DFT results

gas-phase ligand-exchange reaction Ta(CH3O)5 + AlCl3 → Ta(CH3O)4Cl + Al(CH3O)Cl2 | ωB97X-D3(BJ) | transition-state entropy at 298 K and 1 bar (relative to the separated reactants, singlet path, step 1 of 2) -206.9 J/(mol K) | zero-point contribution to the transition-state enthalpy (relative to the separated reactants, singlet path, step 1 of 2) 8.5 kJ/mol
the gas-phase reaction MoH2Cp2 + Si(OCH3)(OSiH3)3 → MoH(OSi(OSiH3)3)Cp2 + CH4, second reactant: a molecular model of a methoxy group; surface modeled: silica | ωB97X-D3(BJ) | transition-state entropy at 298 K and 1 bar (relative to the separated reactants, singlet path, step 1 of 2) -219.5 J/(mol K) | zero-point contribution to the transition-state enthalpy (relative to the separated reactants, singlet path, step 1 of 2) -3.6 kJ/mol
gas-phase oxygen transfer Ru(cymene) + N2O → RuO(cymene) + N2, cymene: p-cymene | ωB97X-D3(BJ) (ωB97X-V for some structures) | transition-state entropy at 298 K and 1 bar (relative to the separated reactants, triplet path, step 2 of 2) -155.2 J/(mol K) | zero-point contribution to the transition-state enthalpy (relative to the separated reactants, triplet path, step 2 of 2) -2.8 kJ/mol
reaction of Ta(NH2)Br4 with NH3 to form Ta(NH2)2Br3 and HBr in the gas phase | ωB97X-D3(BJ) | transition-state entropy at 298 K and 1 bar (relative to the separated reactants, singlet path, step 1 of 2) -153.1 J/(mol K) | zero-point contribution to the transition-state enthalpy (relative to the separated reactants, singlet path, step 1 of 2) 6.2 kJ/mol
gas-phase ligand exchange Sc(Me-amd)Cp2 + Si2H6 → ScHCp2 + CH3NC(CH3)N(CH3)SiH2SiH3, Me-amd: N,N'-dimethylacetamidinate | ωB97X-D3(BJ) | transition-state entropy at 298 K and 1 bar (relative to the separated reactants, singlet path, step 2 of 2) -215.8 J/(mol K) | zero-point contribution to the transition-state enthalpy (relative to the separated reactants, singlet path, step 2 of 2) 12.5 kJ/mol
the gas-phase ligand exchange Ti(CH3)Cl3 + AlH(CH3)2 → TiHCl3 + Al(CH3)3 | ωB97X-D3(BJ) | transition-state entropy at 298 K and 1 bar (relative to the separated reactants, singlet path, step 1 of 2) -184.8 J/(mol K) | zero-point contribution to the transition-state enthalpy (relative to the separated reactants, singlet path, step 1 of 2) 13.3 kJ/mol
gas-phase ligand exchange Mo((CH3)3CN)2Cl2 + AlH3 → MoH((CH3)3CN)2Cl + AlH2Cl | ωB97X-D3(BJ) | transition-state entropy at 298 K and 1 bar (relative to the separated reactants, singlet path, step 2 of 2) -174.5 J/(mol K) | zero-point contribution to the transition-state enthalpy (relative to the separated reactants, singlet path, step 2 of 2) 13.6 kJ/mol
vapor-phase conversion of MoI4 into Mo(SiH3)2I4 via Si2H6 oxidative addition | ωB97X-D3(BJ) (ωB97X-V for some structures) (remark: spin-contaminated) | transition-state entropy at 298 K and 1 bar (relative to the separated reactants, singlet path, step 1 of 2) -179.8 J/(mol K) | zero-point contribution to the transition-state enthalpy (relative to the separated reactants, singlet path, step 1 of 2) 6.3 kJ/mol
the gas-phase protolysis W(NH2)2Cl4 + NH3 → W(NH2)3Cl3 + HCl | ωB97X-D3(BJ) | transition-state entropy at 298 K and 1 bar (relative to the separated reactants, singlet path, step 1 of 2) -157.9 J/(mol K) | zero-point contribution to the transition-state enthalpy (relative to the separated reactants, singlet path, step 1 of 2) 9.5 kJ/mol
gas-phase silylation reaction ZrF4 + SiHCl3 → Zr(SiCl3)F3 + HF | ωB97X-D3(BJ) | transition-state entropy at 298 K and 1 bar (relative to the separated reactants, singlet path, step 1 of 2) -159.4 J/(mol K) | zero-point contribution to the transition-state enthalpy (relative to the separated reactants, singlet path, step 1 of 2) -4.2 kJ/mol
gas-phase ligand exchange Ru(acac)3 + BH3 → RuH(acac)2 + BH2OC(CH3)(CHC(CH3)(O)), acac: acetylacetonate | ωB97X-D3(BJ) | transition-state entropy at 298 K and 1 bar (relative to the separated reactants, doublet path, step 2 of 2) -166.7 J/(mol K) | zero-point contribution to the transition-state enthalpy (relative to the separated reactants, doublet path, step 2 of 2) 17.2 kJ/mol